Simulation summary

compound & space group & system & method & remark & result \\
\hline
ScNi$_{2}$Si$_{2}$ & No. 139 & - & GGA-PBE & - & DOS near E$_{F}$ (about ±0.2 eV) 0.688 states/eV per atom; Drude ħω_p (rms average over x, y and z) 4.966 eV; free-carrier plasma energy in the ab plane 4.276 eV; Drude plasma frequency for light polarized along c 6.117 eV; mean ρ$_{0}$ × λ over crystal directions 9.239 10⁻¹⁶ Ω m²; product of resistivity and electron mean free path in the ab plane 11.74 10⁻¹⁶ Ω m² \\
GdPd$_{3}$ & No. 221 & +1.6% biaxial strain in the (110) plane, other dimensions held & GGA-PBEsol & doubtful & DOS near E$_{F}$ (about ±0.2 eV) 0.439 states/eV per atom; electron spin polarization in an energy window around E$_{F}$ -2.68 % \\